First-principles data

Crystal	System	Method	Remark	Position of the -1/-2 charge transition level relative to the valence-band maximum of 4H-SiC [eV]
a C vacancy near the interface of SiO2 on the polar faces of 4H-SiC (model 3)	1.2 Å into the 4H-SiC from interface 1, the Si face, (0001), of 4H-SiC against SiO2, at a site bonded to 4 Si	TASK	one site in one model; not converged with the cell's size; the same calculation in HSE06 missed its lab check	2.55